Calculated properties

wolframite-type MgWO4 [P2/c], -0.8% biaxial strain in the (100) plane
functional: PBEsol
strain energy E_s: 1.247 meV/atom
average in-plane stress (tensile positive): -2.025 GPa

trigonal ordered Si0.5Ge0.5 [P3m1], under uniaxial strain of +1% in the [0001] direction
functional: PET-OMAD-S (machine-learned potential)
strain energy E_s: 0.935 meV/atom
applied uniaxial stress (σ > 0 for tension): 1.369 GPa

monoclinic In8N7As [Cm], -1% (100) biaxial strain
functional: PET-MAD-S 1.6 (machine-learned potential)
strain energy E_s: 2.146 meV/atom
average in-plane stress (tensile positive): -2.115 GPa

tetragonal VMoZn6 [P4/mmm], +2.4% (100) biaxial strain
functional: PET-MAD-S 1.6 (machine-learned potential)
strain energy E_s: 9.534 meV/atom
average in-plane stress (tensile positive): 4.570 GPa

WMoS2Se2 [P3m1], -3% biaxial strain in the (0001) plane
functional: PBE+D3(BJ)
strain energy E_s: 28.64 meV/atom
average in-plane stress (tensile positive): -8.714 GPa

hexagonal Ti3Nb2Al3 [P63/mcm], -0.75% (10-10) biaxial strain
functional: PET-MAD-S 1.6 (machine-learned potential)
strain energy E_s: 1.401 meV/atom
average in-plane stress (tensile positive): -1.661 GPa

monoclinic Pd4Au3Ag [C2/m], +1.5% (100) biaxial strain
functional: PBE
remark: doubtful
strain energy E_s: 3.615 meV/atom

orthorhombic Ba2LaCu3O7, +3% (001) biaxial strain
functional: PET-MAD-S 1.6 (machine-learned potential)
strain energy E_s: 19.28 meV/atom
average in-plane stress (tensile positive): 7.176 GPa

monoclinic YScSi2O7 [C2], +1.2% (001) biaxial strain
functional: PBEsol
strain energy E_s: 2.389 meV/atom
average in-plane stress (tensile positive): 2.596 GPa

MnFe2CoNi8 [Pmm2], +2.4% uniaxial strain along [010], other dimensions held
functional: MEAM (force field)
strain energy E_s: 5.253 meV/atom
applied uniaxial stress (σ > 0 for tension): 6.095 GPa

W3S5Te, sheet, +0.75% biaxial strain in its plane
functional: Stillinger-Weber (force field)
strain energy E_s: 1.445 meV/atom
average in-plane stress (tensile positive): 1.028 N/m

InGaNAs [Pmm2], -3% biaxial strain in the (100) plane
functional: PBEsol
remark: doubtful
strain energy E_s: 14.56 meV/atom

Sr2MgMoO6 [I4/m], -1.2% uniaxial strain along [100]
functional: PET-OMat-S (machine-learned potential)
strain energy E_s: 1.070 meV/atom
applied uniaxial stress (σ > 0 for tension): -2.245 GPa

Al4TeSeS2 [P3m1], +1.5% biaxial strain in the (0001) plane
functional: PBE
remark: doubtful: it includes the strain energy of another functional's geometry
strain energy E_s: -2.561 meV/atom

TiSiO4 [P-6m2], +3% uniaxial strain along [1-100], other dimensions held
functional: rigid-ion Morse (force field)
strain energy E_s: 8.638 meV/atom
applied uniaxial stress (σ > 0 for tension): 4.592 GPa

orthorhombic TaNbO5 [Pmc21], under uniaxial strain of -4.5% in the [100] direction
functional: SevenNet-0 (machine-learned potential)
strain energy E_s: 20.63 meV/atom
applied uniaxial stress (σ > 0 for tension): -10.73 GPa

CaZnCl4, isolated sheet, biaxial in-plane strain ε = +1.5%
functional: PET-OMat-S (machine-learned potential)
strain energy E_s: 2.301 meV/atom
average in-plane stress (tensile positive): 0.556 N/m

CdI2-type HfSe2, (0001)-plane biaxial strain: +1.5%, cell clamped out of plane
functional: LDA
strain energy E_s: 5.011 meV/atom
average in-plane stress (tensile positive): 2.226 GPa

tetragonal ordered InP0.5As0.5 [P-4m2], [001] axis strained by +2%, remaining dimensions unchanged
functional: PBEsol
strain energy E_s: 2.401 meV/atom
applied uniaxial stress (σ > 0 for tension): 1.621 GPa

cubic TbAs [Fm-3m], -1.5% (001) biaxial strain
functional: SevenNet-0 (machine-learned potential)
strain energy E_s: 6.010 meV/atom
average in-plane stress (tensile positive): -2.673 GPa

ScVPSb [P63mc], +3.38% shear strain between [0001] and [11-20]
functional: PBE
strain energy E_s: 6.198 meV/atom
shear stress: 3.127 GPa

InGa3Al2N6 [P-4m2], +3% biaxial strain in the (001) plane, other dimensions held
functional: PBE
strain energy E_s: 23.69 meV/atom
average in-plane stress (tensile positive): 9.895 GPa

InSbTe3, isolated sheet, biaxial in-plane strain ε = +0.8%
functional: MACE-MPA-0 (machine-learned potential)
strain energy E_s: 0.823 meV/atom
average in-plane stress (tensile positive): 0.504 N/m

InAlN2 [P3m1], +1.5% uniaxial strain along [0001], other dimensions held
functional: r²SCAN
strain energy E_s: 3.066 meV/atom
applied uniaxial stress (σ > 0 for tension): 5.156 GPa